Calculated properties

DFT-PBEsol predicts that TiMo2S5Se [#156] (remark: doubtful: it includes the strain energy of another functional's geometry) has a formation energy of -1.05 eV per atom.
DFT-r2SCAN predicts that Sr2Ag2Al [#71] has a volume of 27.2 Å³ per atom.
DFT-r2SCAN predicts that ordered YTe0.5S0.5 [#166] has a phonon-limited resistivity at 300 K of 62.9 μΩ cm.
PBEsol+D3(BJ) predicts that ordered Mg0.75Hg0.25S [#65] has a volume of 17.9 Å³ per atom.
DFT-r2SCAN gives ordered In0.4Ga0.6As0.4Sb0.6 [#160] a lowest optical phonon at the zone centre (negative if imaginary) of 30.58 cm⁻¹.
DFT-HSE06 predicts that HgSiF6 [#148] (remark: without LO-TO splitting) has a highest zone-center phonon of 694 cm⁻¹.
HISS gives Rb5KO2Te [#123] (remark: without LO-TO splitting) a highest zone-center phonon of 318 cm⁻¹.
vdW-DF3-opt2 gives KAgTe [#187] a calculated band gap of 0.24 eV.
DFT (LDA) predicts that MgCN2 [#194] (at 1.5 GPa) has a volume of 10.3 Å³ per atom.
DFT-HSE06 predicts that cubic Heusler Mn3Ga (remark: not the ground state; doubtful) has a volume of 16.5 Å³ per atom.
DFT-HSE06 predicts that RbMg4As3 [#123] (remark: doubtful: it includes the strain energy of another functional's geometry) has a formation energy of -0.77 eV per atom.
r2SCAN+rVV10+SOC predicts that ScTi2B4 [#71] has a density of states within about 0.2 eV of the Fermi level of 0.413 states/eV per atom.